Simulation summary

r2SCAN meta-GGA gives a (112̄0)-oriented surface of BaAuSn (space group P6₃/mmc) (film thickness 4.7 Å) a surface energy per unit area of 0.65 J/m2.
GGA-PBEsol gives Mo-site Ta (Ta_Mo) (site 2 of 3) in WMo₃S₂Se₆ (space group Pm) (1 out of 6) (remark: doubtful: the moment doesn't fit the electron count, so bands are partly filled on this k-mesh) a M_tot per cell of 0.622 Bohr magnetons and a maximum atom-resolved spin moment of 0.141 Bohr magnetons.
HSE06 hybrid DFT gives LaInO (space group P4/nmm) a D(E) averaged from about 0.4 eV below to about 0.4 eV above E_F of 0.368 states/eV per atom.
evGW0@r²SCAN predicts that YSc₃Rh₄Te₄ (space group P4̄3m) has a calculated E_g of 0.69 eV.
r²SCAN-L gives NbVMoSi₂ (space group Cmmm) (remark: doubtful: it includes the strain energy of another functional's geometry) a mixing energy relative to Nb₂MoSi₂ and V₂MoSi₂ in the P4/mbm structure of 17.85 meV per atom.
HSE06 hybrid DFT gives Mg₄ZnS₃Se₂ (space group Cm) an E_f of -1.38 eV atom⁻¹.
AM05 predicts that a neutral H interstitial in ZnAs2 (space group I4122) (24-atom cell, Zn-rich) (remark: doubtful: it includes the strain energy of another functional's geometry) has an energy of formation of 0.92 eV.
r²SCAN+rVV10 predicts that NbW₃S₂Se₆ (space group Imm2) has a D(E) averaged from about 0.4 eV below to about 0.4 eV above E_F of 0.326 states/eV per atom.